Formula  Symmetry  Case  Functional  Remark  Result
B2 RuAl  Pm3̄m  Rh_Al  PBEsol  not checked against measurements  change in defect formation energy at -1.5% volumetric strain under hydrostatic deformation 37 meV; change in defect formation energy at +1.5% volumetric strain under hydrostatic deformation -32 meV; ΔEf at -2% biaxial strain in the (001) plane 32 meV; ΔEf at +2% biaxial strain in the (001) plane -61 meV; change in defect formation energy at -1% strain under uniaxial stress along [100] 6 meV; change in defect formation energy at +1% strain under uniaxial stress along [100] -10 meV
alpha-Al2O3  R-3c  Ga on Al's site, in its lowest form at each charge  HSE06  the supercell may bias an open shell's anisotropy; not checked against measurements  ΔE_form at ε_vol = -1.5% (hydrostatic), q = +1, EF at VBM 110 meV; ΔE_form at ε_vol = +1.5% (hydrostatic), q = +1, EF at VBM -108 meV; change in defect formation energy at -2% biaxial strain in the (001) plane for charge state +1, with the Fermi level at the VBM 326 meV; change in defect formation energy at +2% biaxial strain in the (001) plane for charge state +1, with the Fermi level at the VBM -124 meV; formation energy at -1% strain under [100] uniaxial stress relative to the unstrained crystal, charge state +1, energetically most favourable orientation, Fermi level at the valence band maximum 56 meV; formation energy at +1% strain under [100] uniaxial stress relative to the unstrained crystal, charge state +1, energetically most favourable orientation, Fermi level at the valence band maximum -28 meV
alpha-quartz SiO₂  -  P_Si–Oᵢ center, charge-state-specific ground-state geometry  HSE06  not checked against measurements  ΔE_form at ε_vol = -1.5% (hydrostatic), q = +1, EF at VBM 16 meV; ΔE_form at ε_vol = +1.5% (hydrostatic), q = +1, EF at VBM -8 meV; change in defect formation energy at -2% biaxial strain in the (001) plane for charge state +1, with the Fermi level at the VBM -24 meV; change in defect formation energy at +2% biaxial strain in the (001) plane for charge state +1, with the Fermi level at the VBM 58 meV; formation energy at -1% strain under [100] uniaxial stress relative to the unstrained crystal, charge state +1, energetically most favourable orientation, Fermi level at the valence band maximum -13 meV; formation energy at +1% strain under [100] uniaxial stress relative to the unstrained crystal, charge state +1, energetically most favourable orientation, Fermi level at the valence band maximum 14 meV
4H-SiC  -  Tc_Si, charge-state-specific ground-state geometry  HSE06  not checked against measurements  ΔE_form at ε_vol = -1.5% (hydrostatic), q = -1, EF at VBM 150 meV; ΔE_form at ε_vol = +1.5% (hydrostatic), q = -1, EF at VBM -146 meV; change in defect formation energy at -2% biaxial strain in the (001) plane for charge state -1, with the Fermi level at the VBM 274 meV; change in defect formation energy at +2% biaxial strain in the (001) plane for charge state -1, with the Fermi level at the VBM -451 meV; formation energy at -1% strain under [100] uniaxial stress relative to the unstrained crystal, charge state -1, energetically most favourable orientation, Fermi level at the valence band maximum 0 meV; formation energy at +1% strain under [100] uniaxial stress relative to the unstrained crystal, charge state -1, energetically most favourable orientation, Fermi level at the valence band maximum -110 meV
GaN  -  W_Ga, charge-state-specific ground-state geometry  HSE06  not checked against measurements  ΔE_form at ε_vol = -1.5% (hydrostatic), q = +2, EF at VBM 111 meV; ΔE_form at ε_vol = +1.5% (hydrostatic), q = +2, EF at VBM -107 meV; change in defect formation energy at -2% biaxial strain in the (001) plane for charge state +2, with the Fermi level at the VBM 409 meV; change in defect formation energy at +2% biaxial strain in the (001) plane for charge state +2, with the Fermi level at the VBM -130 meV; formation energy at -1% strain under [100] uniaxial stress relative to the unstrained crystal, charge state +2, energetically most favourable orientation, Fermi level at the valence band maximum 131 meV; formation energy at +1% strain under [100] uniaxial stress relative to the unstrained crystal, charge state +2, energetically most favourable orientation, Fermi level at the valence band maximum -10 meV
argutite (GeO₂)  -  Cu_Ge, charge-state-specific ground-state geometry  HSE06  the supercell may bias an open shell's anisotropy; not checked against measurements  hydrostatic strain-induced shift in formation energy for charge state q = 0 at ΔV/V = -1.5% 74 meV; hydrostatic strain-induced shift in formation energy for charge state q = 0 at ΔV/V = +1.5% -75 meV; ΔE_form (-2% biaxial strain, (001) plane, q = 0) 132 meV; ΔE_form (+2% biaxial strain, (001) plane, q = 0) -119 meV; ΔE^f (q = 0, σ ∥ [100], ε = -1%) 15 meV; ΔE^f (q = 0, σ ∥ [100], ε = +1%) -19 meV
cubic ZrN  -  S_N  PBEsol  not checked against measurements  change in defect formation energy at -1.5% volumetric strain under hydrostatic deformation 271 meV; change in defect formation energy at +1.5% volumetric strain under hydrostatic deformation -265 meV; ΔEf at -2% biaxial strain in the (001) plane 622 meV; ΔEf at +2% biaxial strain in the (001) plane -531 meV; change in defect formation energy at -1% strain under uniaxial stress along [100] 127 meV; change in defect formation energy at +1% strain under uniaxial stress along [100] -115 meV
Nb  -  Cu_Nb  PBEsol  this method makes the host too soft in shear; this method missed its lab check  change in defect formation energy at -1.5% volumetric strain under hydrostatic deformation -100 meV; change in defect formation energy at +1.5% volumetric strain under hydrostatic deformation 94 meV; ΔEf at -2% biaxial strain in the (110) plane -87 meV; ΔEf at +2% biaxial strain in the (110) plane 61 meV; change in defect formation energy at -1% strain under uniaxial stress along [100] -24 meV; change in defect formation energy at +1% strain under uniaxial stress along [100] 15 meV
beta-Ga₂O₃  C2/m  F_O–N_O center, charge-state-specific ground-state geometry  HSE06  the supercell may bias an open shell's anisotropy; not checked against measurements  ΔE_form at ε_vol = -1.5% (hydrostatic), q = +1, EF at VBM 63 meV; ΔE_form at ε_vol = +1.5% (hydrostatic), q = +1, EF at VBM -65 meV; change in defect formation energy at -2% biaxial strain in the (001) plane for charge state +1, with the Fermi level at the VBM 158 meV; change in defect formation energy at +2% biaxial strain in the (001) plane for charge state +1, with the Fermi level at the VBM -84 meV; formation energy relative to the unstrained crystal at -1% strain under [100] uniaxial stress, charge +1, Fermi energy at the valence band edge 1 meV; formation energy relative to the unstrained crystal at +1% strain under [100] uniaxial stress, charge +1, Fermi energy at the valence band edge 0 meV
β-Si₃N₄  P6₃/m  Agᵢ, charge-state-specific ground-state geometry  HSE06  the supercell may bias an open shell's anisotropy; not checked against measurements  hydrostatic strain-induced shift in formation energy for charge state q = 0 at ΔV/V = -1.5% 120 meV; hydrostatic strain-induced shift in formation energy for charge state q = 0 at ΔV/V = +1.5% -116 meV; ΔE_form (-2% biaxial strain, (001) plane, q = 0) 384 meV; ΔE_form (+2% biaxial strain, (001) plane, q = 0) -341 meV; formation enthalpy change of the defect in charge state 0 with uniaxial loading along [100] to -1% strain, preferred orientation 52 meV; formation enthalpy change of the defect in charge state 0 with uniaxial loading along [100] to +1% strain, preferred orientation -52 meV
hexagonal La₂O₃  -  Si_La–Oᵢ center, charge-state-specific ground-state geometry  HSE06  the supercell may bias an open shell's anisotropy; not checked against measurements  ΔE_form at ε_vol = -1.5% (hydrostatic), q = +2, EF at VBM 111 meV; ΔE_form at ε_vol = +1.5% (hydrostatic), q = +2, EF at VBM -127 meV; change in defect formation energy at -2% biaxial strain in the (001) plane for charge state +2, with the Fermi level at the VBM -385 meV; change in defect formation energy at +2% biaxial strain in the (001) plane for charge state +2, with the Fermi level at the VBM 341 meV; formation energy at -1% strain under [100] uniaxial stress relative to the unstrained crystal, charge state +2, energetically most favourable orientation, Fermi level at the valence band maximum -2 meV; formation energy at +1% strain under [100] uniaxial stress relative to the unstrained crystal, charge state +2, energetically most favourable orientation, Fermi level at the valence band maximum -9 meV
zinc-blende ZnS  F-43m  Cu on Zn's site, in its lowest form at each charge  HSE06  not checked against measurements  hydrostatic strain-induced shift in formation energy for charge state q = 0 at ΔV/V = -1.5% -19 meV; hydrostatic strain-induced shift in formation energy for charge state q = 0 at ΔV/V = +1.5% 18 meV; E_f(ε) − E_f(0) for charge state q = 0, biaxial strain ε = -2% in the (001) plane, most favorable orientation -69 meV; E_f(ε) − E_f(0) for charge state q = 0, biaxial strain ε = +2% in the (001) plane, most favorable orientation -66 meV; formation enthalpy change of the defect in charge state 0 with uniaxial loading along [110] to -1% strain, preferred orientation -23 meV; formation enthalpy change of the defect in charge state 0 with uniaxial loading along [110] to +1% strain, preferred orientation -17 meV
cubic Sc2O3  Ia-3  vacancy of O next to a vacancy of Sc, in its lowest form at each charge  HSE06  not checked against measurements  ΔE_form at ε_vol = -1.5% (hydrostatic), q = -3, EF at VBM 149 meV; ΔE_form at ε_vol = +1.5% (hydrostatic), q = -3, EF at VBM -168 meV; ΔEf at -2% biaxial strain in the (001) plane, lowest-energy defect orientation, q = -3, EF = E_VBM -70 meV; ΔEf at +2% biaxial strain in the (001) plane, lowest-energy defect orientation, q = -3, EF = E_VBM -599 meV; formation energy at -1% strain under [110] uniaxial stress relative to the unstrained crystal, charge state -3, energetically most favourable orientation, Fermi level at the valence band maximum -43 meV; formation energy at +1% strain under [110] uniaxial stress relative to the unstrained crystal, charge state -3, energetically most favourable orientation, Fermi level at the valence band maximum -145 meV
AlN  -  B_Al–Si_Al center, charge-state-specific ground-state geometry  HSE06  not checked against measurements  hydrostatic strain-induced shift in formation energy for charge state q = 0 at ΔV/V = -1.5% -156 meV; hydrostatic strain-induced shift in formation energy for charge state q = 0 at ΔV/V = +1.5% 148 meV; ΔE_form (+2% biaxial strain, (001) plane, q = 0) 229 meV; formation enthalpy change of the defect in charge state 0 with uniaxial loading along [100] to -1% strain, preferred orientation -127 meV; formation enthalpy change of the defect in charge state 0 with uniaxial loading along [100] to +1% strain, preferred orientation -10 meV
monoclinic HfO₂  -  Cr_Hf, charge-state-specific ground-state geometry  HSE06  the supercell may bias an open shell's anisotropy; not checked against measurements  ΔE_form at ε_vol = -1.5% (hydrostatic), q = -1, EF at VBM -36 meV; ΔE_form at ε_vol = +1.5% (hydrostatic), q = -1, EF at VBM 56 meV; change in defect formation energy at -2% biaxial strain in the (001) plane for charge state -1, with the Fermi level at the VBM -135 meV; change in defect formation energy at +2% biaxial strain in the (001) plane for charge state -1, with the Fermi level at the VBM 138 meV; formation energy relative to the unstrained crystal at -1% strain under [100] uniaxial stress, charge -1, Fermi energy at the valence band edge 26 meV; formation energy relative to the unstrained crystal at +1% strain under [100] uniaxial stress, charge -1, Fermi energy at the valence band edge -22 meV
CuAu-I ordered InGaAs2  P-4m2  Co on Ga's site, an ordered alloy, in its lowest form at each charge  HSE06  not checked against measurements  ΔE_form at ε_vol = -1.5% (hydrostatic), q = -1, EF at VBM -16 meV; ΔE_form at ε_vol = +1.5% (hydrostatic), q = -1, EF at VBM 15 meV; change in defect formation energy at -2% biaxial strain in the (001) plane for charge state -1, with the Fermi level at the VBM -81 meV; change in defect formation energy at +2% biaxial strain in the (001) plane for charge state -1, with the Fermi level at the VBM 23 meV; formation enthalpy change of the defect in charge state -1 with uniaxial loading along the tetragonal-cell [100] direction to -1% strain, Fermi energy at the valence-band edge -56 meV; formation enthalpy change of the defect in charge state -1 with uniaxial loading along the tetragonal-cell [100] direction to +1% strain, Fermi energy at the valence-band edge -20 meV